Computed values

| crystal | symmetry | case | method | remark | result | measured |
|---|---|---|---|---|---|---|
| trigonal GeBi$_{3}$SbTe$_{7}$ | P3m1 | - | r2SCAN+rVV10 | - | unit-cell parameter a 4.339 Å; lattice constant c 24.39 Å | - |
| orthorhombic Fe$_{3}$Co$_{5}$ | Pmm2 | ruthenium on the iron site (site 3 of 3), 8.33% Ru substitution | PBE | - | unit-cell parameter a 2.840 Å; length of lattice vector b 4.011 Å; lattice constant c 8.034 Å; ⟨d⟩ from the doped site to its 8 NNs 2.507 Å; relative variation of the volume per atom 0.932 % | - |
| orthorhombic CrMnAs$_{2}$ | Pmc2$_{1}$ | - | PBEsol | - | unit-cell parameter a 3.249 Å; length of lattice vector b 6.080 Å; lattice constant c 5.576 Å; mass density 7.742 g/cc; nearest-neighbor distance averaged over all atoms 2.355 Å; shortest interatomic distance 2.347 Å | - |
| Ga2AlInO6 | Cm | - | PBE | - | unit-cell parameter a 12.73 Å; length of lattice vector b 3.136 Å; lattice constant c 5.956 Å | - |
| tetragonal Hf1 Nb1 O4 | #119 | - | PBEsol | - | unit-cell parameter a 3.965 Å; lattice constant c 10.20 Å; mass density 6.944 g/cc; nearest-neighbor distance averaged over all atoms 2.035 Å; shortest interatomic distance 2.029 Å | - |
| Mo7RuN8 | P-3m1 | - | PBEsol | - | unit-cell parameter a 2.834 Å; lattice constant c 22.55 Å | - |
| monoclinic PdCu$_{2}$O$_{4}$ | C2/c | - | PBEsol | - | unit-cell parameter a 7.536 Å; length of lattice vector b 10.09 Å; lattice constant c 5.331 Å | - |
| C15 KBi$_{2}$ | - | - | r2SCAN | doubtful: the k-mesh, or the interpolation on it, may be too coarse | unit-cell parameter a 9.498 Å; mass density 7.087 g/cc; nearest-neighbor distance averaged over all atoms 3.551 Å; mean nearest-neighbour (NN) distance of bismuth for a coordination number of 6 3.358 Å | a = 9.52 Å (cF24) |
| Au3AsS3 | R3c | - | PBEsol | - | unit-cell parameter a 10.55 Å; lattice constant c 8.975 Å | - |
| hexagonal ordered InSe$_{0.5}$S$_{0.5}$ | P$\bar{6}$m2 | antimony on the selenium site, 25% Sb substitution | PBE+D3(BJ) | - | unit-cell parameter a 3.918 Å; lattice constant c 16.78 Å; ⟨d⟩ from the doped site to its 3 NNs 2.913 Å; relative variation of the volume per atom 0.806 % | - |
| α-germanium(II) sulfide | - | nitrogen on the sulfur site, sublattice concentration 1/16 | rev-vdW-DF2 | - | unit-cell parameter a 10.48 Å; length of lattice vector b 3.598 Å; lattice constant c 4.395 Å; ⟨d⟩ from the doped site to its 3 NNs 1.944 Å; relative variation of the volume per atom -1.219 % | - |
| cubic Mn$_{6}$Ni$_{16}$P$_{7}$ | Fm$\bar{3}$m | chlorine on the phosphorus site (site 1 of 2), sublattice concentration 1/7 | PBEsol | - | unit-cell parameter a 10.86 Å; ⟨d⟩ from the doped site to its 8 NNs 2.228 Å; relative variation of the volume per atom 0.709 % | - |